DFT results

Crystal & Case & Method & Remark & Result \\
\hline
Si-substituted Hf site in an a-HfO2 stack with W(110) electrodes on both sides and 6.2 more O per square nanometre & interface 1, a-HfO2 side, 3.2 Å from the electrode's surface plane, site bonded to 7 O, 8.8×10¹³ /cm² & DFT-PBEsol & one site in one model & electron transfer to the electrode from the defect (QTAIM/Bader), number of electrons 0.15; Bader partial charge of Si 3.20 e \\
interstitial nitrogen in an a-HfO2 stack contacted on both sides by TiN(111) electrodes, with an O excess of 5.2 nm⁻² & d = 1.6 Å from the electrode's outermost plane, interface 1, 8.6×10¹³ cm^-2 & DFT-HSE06 & one site in one model; the defect moves or rebonds away from this site; run without spin & electron transfer to the electrode from the defect (QTAIM/Bader), number of electrons -0.43; Bader partial charge of N -1.82 e \\
Ru on Si's site in a stack of amorphous SiO2 between Ru(0001) electrodes with 1.1 more O per nm² & at interface 1, 2.1 Å from the electrode's outer plane, bonded to 4 O, 10.5×10¹³ per cm² & DFT-HSE06 & one site in one model; includes another atom's leaving its site; a lower electronic state wasn't used; includes a false magnetism of the electrode & electron transfer to the electrode from the defect (QTAIM/Bader), number of electrons -0.89; Bader partial charge of Ru 0.91 e \\
substitutional nitrogen on the oxygen site in an orthorhombic Hf0.5Zr0.5O2 capacitor with TiN(111) top and bottom electrodes & 1.4 Å from the outermost atomic plane of the electrode at interface 2, coordinated by 2 Hf and 3 Ti, 6.3×10¹³ cm⁻² & LAK & one site in one model & electron transfer to the electrode from the defect (QTAIM/Bader), number of electrons -0.24; Bader partial charge of N -1.90 e \\
F_i in an Ru(0001)/a-Al2O3/Ru(0001) stack & d = 2.2 Å from the electrode's outermost plane, interface 1, 10.5×10¹³ cm^-2 & DFT-r2SCAN & one site in one model & electron transfer to the electrode from the defect (QTAIM/Bader), number of electrons -0.62; d(F–Al), shortest bond of the F atom 1.76 angstrom; Bader partial charge of F -0.86 e \\
substitutional C at the O site in an amorphous HfO2 stack between TaN(001) electrodes & 2.1 Å from the outermost atomic plane of the electrode at interface 1, coordinated by 3 Hf and 1 Ta, 8.0×10¹³ cm⁻² & DFT-HSE06 & one site in one model & electron transfer to the electrode from the defect (QTAIM/Bader), number of electrons 0.05; Bader partial charge of C -1.90 e \\
O_i in an amorphous-SiO2 stack bounded by W(110) electrodes, with 1.8 more O atoms per nm² & d = 2.0 Å from the electrode's outermost plane, interface 2, 8.8×10¹³ cm^-2 & DFT-HSE06 & one site in one model & electron transfer to the electrode from the defect (QTAIM/Bader), number of electrons -0.31; Bader partial charge of O -1.47 e \\
O interstitial in an electrode/dielectric/electrode stack of (010)-oriented monoclinic HfO2 between Mo(110) & d = 1.5 Å from the electrode's outermost plane, interface 1, 9.4×10¹³ cm^-2 & DFT-PBEsol & one site in one model & electron transfer to the electrode from the defect (QTAIM/Bader), number of electrons -0.89; Bader partial charge of O -1.29 e \\
O vacancy in a TiN(001)/amorphous ZrO2/TiN(001) stack & 2.3 Å from the outermost atomic plane of the electrode at interface 2, coordinated by 1 Ti and 3 Zr, 8.6×10¹³ cm⁻² & DFT-PBEsol & one site in one model; the defect moves or rebonds away from this site & electron transfer to the electrode from the defect (QTAIM/Bader), number of electrons 1.49 \\
N_i in an Mo(110)/a-Al2O3/Mo(110) stack & d = 1.3 Å from the electrode's outermost plane, interface 1, 8.9×10¹³ cm^-2 & DFT-PBEsol & one site in one model & electron transfer to the electrode from the defect (QTAIM/Bader), number of electrons -0.91; Bader partial charge of N -1.88 e \\
O_i in an W(110)/a-Al2O3/W(110) stack & d = 2.2 Å from the electrode's outermost plane, interface 1, 8.8×10¹³ cm^-2 & DFT-PBEsol & one site in one model & electron transfer to the electrode from the defect (QTAIM/Bader), number of electrons -1.04; Bader partial charge of O -1.57 e \\